First-principles data

Formula & Case & Theory & Remark & Result \\
\hline
AlAs (F-43m) with 6.25% of the Al atoms replaced by Cd (1.4×10²¹ cm⁻³) & periodic array of neutral dopants, at the undoped r2SCAN lattice, no spin-orbit coupling & HSE06 on r²SCAN geometries & not checked against measurements & Fermi energy measured down from the top of the valence band in the dopant-free host with as many holes and a uniform neutralizing background 0.241 eV \\
diamond-structure Si (Fd-3m) in which Zn replaces 1.56% of the atoms (N_Zn = 7.7×10²⁰ cm⁻³) & periodic array of neutral dopants, at the undoped r2SCAN lattice, no spin-orbit coupling & TASK on r²SCAN geometries & not checked against measurements & hole Fermi energy E$_v$ − E$_F$ of the undoped host at equal hole density in the rigid-band approximation 0.445 eV; density of states at E$_F$ with the host bands unperturbed and E$_F$ shifted to give the same hole concentration 5.7e+21 per eV per cm³ \\
Cd-substituted AlAs (F-43m, 3.12% Cd occupancy on the Al site, 6.8×10²⁰ cm⁻³) & periodic array of neutral dopants, at the undoped r2SCAN lattice, no spin-orbit coupling & TASK on r²SCAN geometries & not checked against measurements & hole Fermi energy E$_v$ − E$_F$ of the undoped host at equal hole density in the rigid-band approximation 0.145 eV; density of states at E$_F$ with the host bands unperturbed and E$_F$ shifted to give the same hole concentration 6.9e+21 per eV per cm³ \\
AlAs (F-43m) with 6.25% of the As atoms replaced by Ge (1.4×10²¹ cm⁻³) & periodic array of neutral dopants, at the undoped r2SCAN lattice, no spin-orbit coupling & TASK on r²SCAN geometries & not checked against measurements & Fermi energy measured down from the top of the valence band in the dopant-free host with as many holes and a uniform neutralizing background 0.231 eV \\